Simulation summary

compound, case, theory, remark, transition level ε(-1/+1) measured down from the CBM [eV]
N occupying the oxygen site in underdense a-InGaZnO4 (ρ = 4.75 g cm⁻³), "O site with d(O–Ga) = 1.86 Å and d(O–Zn) = 1.96, 2.00, 2.07 Å in the defect-free cell", r2SCAN, "a learned potential made the glass; not checked against measurements, and a related check on crystals missed; the RPA puts such levels lower in energy; one site in one model; the holes would rather be in the valence band", 1.09